{"formula": "ZrS2Cl2", "sg": "C2/m", "xc": "DFT-PBE", "calculated minimum direct band gap [eV]": 1.61}